Computed values

DFT (r2SCAN) run on TbIr2Ge2 (No. 129) finished: percent a-axis strain at 1% volumetric strain = 0.35, percent change in lattice parameter c per 1% change in volume = 0.29
r2SCAN+U run on MnTi(BO3)2 (No. 148) (remark: without LO-TO splitting) finished: ω_max(Γ) = 1222 cm-1
DFT (r2SCAN) run on RbIn3Cr2O8(OH)6 (R-3m) finished: formation energy from the elements = -1.63 eV per atom
DFT (r2SCAN) run on B6C (No. 166), 600 K finished: κ_lat = 47 W/m-K, lattice thermal conductivity κ_pure of isotopically pure material = 51 W/m-K, lattice thermal conductivity κ_L for 100 nm grains = 27 W/m-K, lattice thermal diffusivity (D_lat) = 11 mm²/s, volumetric heat capacity at constant volume = 4.14 MJ/(m³ K), heat-capacity-weighted anharmonic linewidth-to-frequency ratio in percent = 0.54
DFT (r2SCAN) run on Bi2O2(SeO4) (No. 68), 300 K finished: a-axis phonon thermal conductivity κ_ph = 1.9 W/m-K, lattice thermal conductivity κ_l in the b direction = 1.0 W/m-K, c-axis lattice thermal conductivity = 1.9 W/m-K
r2SCAN + SOC run on Al2GeS (No. 122), electron transport finished: 300 K Seebeck coefficient when doped to 1e+18 carriers per cubic centimeter = -421 μV/K, 300 K Seebeck coefficient when doped to 1e+19 carriers per cubic centimeter = -232 μV/K, 300 K Seebeck coefficient when doped to 1e+20 carriers per cubic centimeter = -88 μV/K, 300 K Seebeck coefficient when doped to 1e+21 carriers per cubic centimeter = -27 μV/K
r2SCAN + SOC run on CaFe2O4-type SrSc2O4, holes finished: peak τ-scaled power factor σS²/τ at 300 K = 14 ×10¹⁰ W/(m K² s), peak τ-scaled power factor σS²/τ at 600 K = 26 ×10¹⁰ W/(m K² s), peak τ-scaled power factor σS²/τ at 900 K = 33 ×10¹⁰ W/(m K² s)
DFT (r2SCAN) run on scheelite HoVO4, 600 K finished: frequency at 50% cumulative lattice thermal conductivity = 65 cm-1, frequency at 90% cumulative lattice thermal conductivity = 296 cm-1
DFT (r2SCAN) run on Fe2Se3S (Pm) finished: wavenumber ν̃ of the most intense IR line = 342 cm-1, band strength A of the most intense IR absorption = 685 km/mol, total infrared intensity = 2621 km/mol, maximum polar-mode LO frequency ω_LO = 395 cm-1
r2SCAN + SOC run on V3Zn2N (P4132) (remark: The undoped crystal's own electrons and holes change the coefficient by 10 μV/K or more up to 10²¹ per cm³ at 300 K, up to 10²¹ at 600 K and up to 10²¹ at 900 K, and the second set's often at heavier doping and lower temperature too. Those values, of which some even have their sign reversed, hang on the overlap, and on giving electrons and holes the same relaxation time. r2SCAN can close a real gap. HSE06 gives these bands no gap) finished: Seebeck coefficient α at 300 K without doping = -37 μV/K, Seebeck coefficient α at 600 K without doping = -20 μV/K, Seebeck coefficient α at 900 K without doping = 1 μV/K
r2SCAN + SOC run on Ag2ZrTe3 (No. 12), holes (remark: The undoped crystal's own electrons and holes change the coefficient by 10 μV/K or more up to 10¹⁹ per cm³ at 600 K and up to 10²⁰ at 900 K, and the second set's often at heavier doping and lower temperature too. Those values hang on the gap, and on giving electrons and holes the same relaxation time. r2SCAN usually makes a gap too narrow. HSE06 gives these bands a gap of 0.77 eV) finished: 600 K Seebeck coefficient when doped to 1e+18 carriers per cubic centimeter = 241 μV/K, 600 K Seebeck coefficient when doped to 1e+19 carriers per cubic centimeter = 389 μV/K, 600 K Seebeck coefficient when doped to 1e+20 carriers per cubic centimeter = 218 μV/K, 600 K Seebeck coefficient when doped to 1e+21 carriers per cubic centimeter = 90 μV/K
r2SCAN+rVV10 run on Cu2CdSnTeSe3 (No. 8) finished: Cu RMS displacement per axis at 0 K = 0.055 Å, Cd RMS displacement per axis at 0 K = 0.047 Å, Sn RMS displacement per axis at 0 K = 0.040 Å, Te RMS displacement per axis at 0 K = 0.040 Å, Se RMS displacement per axis at 0 K = 0.044 Å
r2SCAN+rVV10 run on VSb3Se8 (No. 166) finished: percent a-axis strain at 1% volumetric strain = 0.11, percent change in lattice parameter c per 1% change in volume = 0.77
DFT (r2SCAN) run on Y3Mg3RhCuZn (No. 174) finished: temperature coefficient of resistance (TCR) at 300 K = 0.35 % per K, electrical resistivity at 77 K = 8.4 μΩ-cm, 8 nm wire resistivity at 300 K along the best of three axes = 33 μΩ-cm, current-weighted average electron MFP ⟨ℓ⟩ at 300 K = 3.9 nm, Drude lifetime τ_D at T = 300 K = 8.3 fs, Wiedemann–Franz electronic thermal conductivity at 300 K = 16 W/m-K
r2SCAN + SOC run on Cu2ZnGeTe3S (No. 8), electron transport (remark: The undoped crystal's own electrons and holes change the coefficient by 10 μV/K or more up to 10¹⁹ per cm³ at 300 K, up to 10²⁰ at 600 K and up to 10²⁰ at 900 K, and the second set's often at heavier doping and lower temperature too. Those values hang on the overlap, and on giving electrons and holes the same relaxation time. r2SCAN can close a real gap. HSE06 gives these bands a gap of 0.41 eV) finished: 300 K Seebeck coefficient when doped to 1e+18 carriers per cubic centimeter = -2 μV/K, 300 K Seebeck coefficient when doped to 1e+19 carriers per cubic centimeter = -33 μV/K, 300 K Seebeck coefficient when doped to 1e+20 carriers per cubic centimeter = -61 μV/K, 300 K Seebeck coefficient when doped to 1e+21 carriers per cubic centimeter = -25 μV/K
DFT (r2SCAN) run on SrZnOS (P63mc) finished: maximum phonon frequency = 618 cm-1, first moment of the normalized phonon density of states = 229 cm-1, equivalent Debye temperature for the first phonon frequency moment = 438 K, maximum phonon gap = 102 cm-1, zero-point energy = 42.5 meV atom⁻¹, specific heat at constant volume at 298 K = 0.438 kJ/(kg K)